{"compound": "*SiH2OCH(CH3)2 → *SiHOCH(CH3)2 + *H on the Si/Ti-terminated Ti5Si3(0001) facet", "method": "harmonic transition-state theory on rev-vdW-DF2", "remark": "this method missed its lab check on barriers; the program warned about an electronic state; the barrier may be too low, as DFT didn't follow the whole path", "decadic logarithm of the forward rate coefficient in s⁻¹ at 200 °C": 6.7, "decadic logarithm of the forward rate coefficient in s⁻¹ at 300 °C": 7.8, "decadic logarithm of the forward rate coefficient in s⁻¹ at 400 °C": 8.6, "300 °C reverse rate constant per site at unit coverages, log10(k/s⁻¹)": 0.8}
{"compound": "a single Rh adatom at a B step (with a triangular microfacet) of Au(111)", "method": "transition-state theory on RPBE with r²SCAN+rVV10's prefactor", "remark": "the same calculation in r2SCAN+rVV10 missed its lab check on barriers; the adatom is metastable, as it's lower once it enters or rearranges the surface; functionals disagree on its spin; only a scale, as the barrier is under 3 kT", "k_terrace per path for hopping (T = 400 °C) [s⁻¹]": 1.3e+11}
{"compound": "periclase (MgO)", "system": "Sc-for-Mg substitution (ScMg), charge 0, spin 1/2, about D4h symmetry, nucleus: O with 6 Mg at 2.09 to 2.11 Å, 4.71 Å from the atom with the most spin, mean of 8 alike", "method": "DD-PBE0 on HSE06 geometries", "¹⁷O hyperfine coupling (Axx + Ayy + Azz)/3 [MHz]": -0.92, "axial component of the ¹⁷O hyperfine tensor, (A∥ − A_iso)/2 [MHz]": -0.16, "¹⁷O CQ [MHz]": 0.19, "Voronoi spin population of the atom [electrons]": 0.001}
{"compound": "aqueous ligand substitution [Ge(C2H3O2)(OH)4]⁻ + C2H4O2 → [Ge(C2H3O2)2(OH)3]⁻ + H2O", "system": "ligand, in any protonation state: acetate", "method": "r²SCAN-D4/SMD//B3LYP-D4 with 12 explicit outer waters", "remark": "not checked against measurements, and ωB97M-V/SMD's mean absolute error on binding constants is 2.5 log units", "log K at 25 °C": 0.1}
{"compound": "free-standing (010) slab of monoclinic (P21/c) Hf0.5Zr0.5O2 with 5 cation layers", "system": "Hf and Zr in alternate planes, bare", "method": "r²SCAN+rVV10", "remark": "not checked against measurements", "separation of cation layers 1 and 2 (layer 1 outermost, mean of the two faces) [Å]": 2.390, "separation of cation layers 2 and 3 (layer 1 outermost, mean of the two faces) [Å]": 2.627}
{"compound": "monoclinic ZrO2", "system": "F–Ca complex (FO–CaZr), charge 0, spin 1/2, on the O site with 3 Zr at a mean 2.09 Å, about C1 symmetry, nucleus: Zr with 7 O at 2.04 to 2.35 Å, 2.06 Å from the atom with the most spin", "method": "HSE06", "remark": "this charge is never the stable one; the isotropic part is numerically unsure by about 3 MHz; the isotropic part lacks core polarization", "zirconium-91 principal hyperfine coupling (smallest in magnitude) [MHz]": 14.4, "intermediate-magnitude principal value of the ⁹¹Zr hyperfine tensor [MHz]": 16.7, "⁹¹Zr hyperfine interaction tensor eigenvalue of greatest magnitude [MHz]": 18.3}
{"compound": "F diffusion along the Σ3 (112)[1-10] symmetric tilt grain boundary in fcc Al", "method": "RPBE", "remark": "the same calculation in r2SCAN missed its lab check", "F_Al–V_Al pair migration barrier along [1-10] [eV]": 0.52, "F_Al–V_Al pair migration barrier along [11-1] [eV]": 0.70, "diffusion barrier of interstitial F along [1-10] [eV]": 0.17, "diffusion barrier of interstitial F along [11-1] [eV]": 0.59}
{"compound": "reaction AlH(CH3)2* → Al(CH3)2* + H* on Al-terminated γ-TiAl(110) precovered with 3.7 CH3CH(CH3)O per nm²", "system": "1.37 nm² cell", "method": "harmonic transition-state theory on optB88-vdW//rev-vdW-DF2", "remark": "the same calculation in rev-vdW-DF2 missed its lab check on clean surfaces' barriers; the layer rearranges into a higher form than its reference, and a lower one may exist; the search may have missed a lower arrangement of the layer; the barrier may be far too high, as the top wasn't joined to the reactant; any barrier to entering the layer is left out; no saddle, as the path falls straight to the products; further bonds break past the saddle", "log10 of the reactive sticking coefficient at 300 °C, neglecting site blocking by the layer": 0.0}
{"compound": "In-Ga-Zn oxide (amorphous, 2:3:1 metal atomic ratio)", "system": "In atom (bonded to 6 O at 2.10 to 2.30 Å), defect-free, quenched sample 5", "method": "HSE06 on r²SCAN geometries", "remark": "such values missed their lab check, which had only other elements; a learned potential made the glass", "¹¹⁵In nuclear quadrupole coupling constant (C_Q) [MHz]": 237}
{"compound": "amorphous SiO2 with 4.1 OH per nm²", "system": "band of the antisymmetric C-H stretch of CH2 bonded to C and N (the higher in wavenumber of 2 such; one mode per cell) at the reacting site before the step O-H* + (O)2Hf(NEtMe)2* → (O)3Hf(NEtMe)* + HNEtMe (earlier: Hf(NEtMe)4 binds at O-H and loses NEtMe as HNEtMe, then the grafted group loses NEtMe as HNEtMe to another O-H), 1.5 nm² cell", "method": "r²SCAN+rVV10", "remark": "such values missed their lab check in r2SCAN+rVV10; one small patch, and a learned potential made the glass", "vibrational frequency in the harmonic approximation [cm^-1]": 3031, "fundamental frequency in the Morse oscillator model [cm^-1]": 2897, "vibrational wavenumber in the harmonic approximation with hydrogen exchanged for deuterium [cm^-1]": 2248}
{"compound": "chlorinated rutile TiO2(110), with 2.6 terminal Cl and 2.6 bridging Cl per nm²", "system": "Ru atom (bonded to 4 O) of intact adsorbed RuO4, coverage 0.87 per nm²", "method": "PBEsol ΔSCF on r²SCAN+rVV10 geometries", "remark": "not checked against measurements; less sure, as electrons probably drifted into a level that the hole pulls down; less sure for a transition metal in a compound", "ruthenium 3d5/2 core-electron binding energy shift (ΔCEBE) from Ru bonded to 4 O in gaseous RuO4 [eV]": -2.26}
{"compound": "amorphous HfO2 with 6.7 OH per nm²", "system": "N atom (bonded to 2 H and C, and to Hf of the surface) of intact adsorbed MeNH2, coverage 0.84 per nm²", "method": "r²SCAN on r²SCAN+rVV10 geometries", "remark": "one small patch, and a learned potential made the glass", "Bader charge on N in the ground state [e]": -1.18, "final-state partial charge on N from Bader analysis, including the charge of the core hole [e]": -1.25, "extra electrons in the adsorbate's Bader volumes with the core hole relative to the ground state (overestimate of charge transfer)": 0.16}
{"compound": "amorphous Ga-Zn oxide (Ga:Zn = 5:1)", "system": "Zn atom (bonded to 5 O and 1 H; to 6 O without the defect; 2.17 Å from the defect) at interstitial H (charge -1; as H on metal; nearest metals Ga at 1.5 Å, Zn at 2.2 Å, Ga at 2.7 Å, Ga at 3.0 Å and Ga at 3.3 Å)", "method": "r²SCAN", "remark": "not checked against measurements; a learned potential made the glass; usually not the lowest form at this charge; includes a lasting rearrangement of the glass; without the cell's charged background, about 0.2 eV higher per unit of positive charge; with the core hole its sign may differ", "initial-state contribution to the Zn 1s binding energy shift from the average over Zn atoms in the defect-free film [eV]": 0.11, "initial-state chemical shift of the Zn 1s XPS binding energy from the same atom's defect-free value [eV]": 0.57}
{"compound": "SiH2Cl2 adsorbed on Si-terminated CoSi2(111) precovered with 5.4 Co per nm²", "system": "1.12 nm² cell", "method": "rev-vdW-DF2", "remark": "this method missed its lab check on clean surfaces; an adsorbed state may be short-lived; it may split as it lands; it binds differently on the clean surface", "change in adsorption energy relative to the clean surface (positive = weaker binding) [eV]": -2.05}
{"compound": "a free-standing (100) film of 6 cation layers cut from polar orthorhombic (Pca21) HfO2", "system": "polar axis c, 1×2 cell, bare, doped with 1 Y for Hf and 1 interstitial H per 51 Å² cell, dopants in the outermost cation layer", "method": "r²SCAN+rVV10", "remark": "not checked against measurements; the doped film is only metastable", "solution energy, taking up bixbyite Y2O3 and H2O and giving off monoclinic HfO2 [eV per Y]": -1.625, "doping-induced change in the vacuum level difference (dopant-side surface minus opposite surface) [eV]": -1.34}
{"compound": "Mo2C", "space_group": "Pbcn", "system": "interstitial Ga (Ga_{i}) diffusion, axes a < c < b", "method": "r²SCAN", "remark": "not checked against measurements", "energy barrier for migration parallel to [001] [eV]": 1.36, "barrier to long-range 3D migration [eV]": 2.11, "formation energy of the highest transition state for Ga migration, referenced to bulk Ga [eV]": 5.90}
{"compound": "wurtzite AlN", "space_group": "P6_3mc", "system": "Ir-for-Al substitution (IrAl), net spin 1 μB at charge -3 and 0 μB at charge -4", "method": "HISS", "remark": "an unsure charge correction; such values missed their lab check", "E_opt (vertical), electron photoionization to the conduction band from charge -4 [eV]": 1.22, "vertical PL energy, valence band hole captured by the defect at q = -4 [eV]": 5.40}
{"compound": "bare wurtzite ZnO(10-10)", "system": "ordered monolayer of the thiol C2H6S (R-SH → RS* + H*, R = ethyl, H* on a surface anion), 4.47 molecules per nm², 3 per cell", "method": "optB88-vdW on rev-vdW-DF2 geometries", "remark": "this kind of calculation missed its lab check; such changes were mostly too negative", "ΔWF upon coating (vacuum-level offset, band bending not included) [eV]": -0.83}
{"compound": "amorphous InGaZnO4 surface carrying 6.9 × 10¹⁴ OH/cm²", "system": "band of the Ga-O stretch of OH bonded to Ga and In (one mode per cell) at the reacting site after the step O-SiH2(NHtBu)* + H2O → O-SiH2(OH)* + tBuNH2 (earlier: SiH2(NHtBu)2 binds at O-H and loses NHtBu as tBuNH2), 1.2 nm² cell", "method": "GGA-PBEsol", "remark": "one small patch, and a learned potential made the glass; the product may have lower forms", "mean internuclear distance r of the bonds taking part in the stretch [Å]": 1.893}
{"compound": "beta-Si3N4", "space_group": "P6_3/m", "system": "Si–Mg complex (SiN–MgSi), on the N site with 3 Si neighbours at a mean 1.73 Å, net spin 0 μB at charge +1 and 1 μB at charge 0", "method": "HISS", "remark": "such values missed their lab check", "spectral width of the emission at T = 0 K (e⁻ capture, initial q = +1) [eV]": 0.57, "PL FWHM (0 K, hole capture, initial charge 0) [eV]": 0.56}
{"compound": "tetragonal rutile SnO2", "system": "N–F complex (NO–FO), charge +1, spin 1/2, about C2v symmetry, nucleus: F with 3 Sn at 2.16 to 2.24 Å, part of the defect, 2.66 Å from the atom with the most spin", "method": "DD-PBE0 on HSE06 geometries", "a_iso(¹⁹F) [MHz]": -32.4, "anisotropic hf coupling A_aniso of ¹⁹F (A∥ = A_iso + 2A_aniso) [MHz]": 2.99, "Voronoi spin population of the atom [electrons]": -0.003}
{"compound": "the reaction Ta(CH3O)4(NH)* → Ta(CH3O)4N* + H* on N-terminated ε-TaN(10-11)", "method": "harmonic transition-state theory on RPBE//rev-vdW-DF2", "decadic logarithm of the forward rate coefficient in s⁻¹ at 200 °C": 4.9, "decadic logarithm of the forward rate coefficient in s⁻¹ at 300 °C": 6.4, "decadic logarithm of the forward rate coefficient in s⁻¹ at 400 °C": 7.5, "300 °C reverse rate constant per site at unit coverages, log10(k/s⁻¹)": -5.2}
{"compound": "cubic Sc2O3", "space_group": "Ia-3", "system": "Zr–N complex (ZrSc–NO), charge 0, C1 symmetry, atom: the defect's N, with 1 Zr and 3 Sc as neighbours", "method": "r²SCAN", "largest eigenvalue of the on-site force-constant matrix (all other atoms held fixed) [eV/Å²]": 23.7, "on-site IFC (intermediate axis, other atoms fixed) [eV/Å²]": 15.3, "on-site IFC (softest axis, other atoms fixed) [eV/Å²]": 12.3}
{"compound": "[Hf(C3H6NO3)(OH)3(H2O)] (solvent: water)", "system": "distorted octahedral, singlet, ligand bound by 1 alcohol O and 1 carboxyl O, protonated at amine N; ligand, in any protonation state: L-serinate", "method": "ωB97M-V/SMD//B3LYP-D4 with no outer waters", "net atomic charge of hafnium from intrinsic atomic orbitals [e]": 1.66, "intrinsic atomic orbital charge on the L-serinate ligand [e]": -0.33, "net IAO charge on the coordinated water molecule [e]": 0.19, "mean q_IAO per OH ligand [e]": -0.51, "IAO charge on the most positive H [e]": 0.439}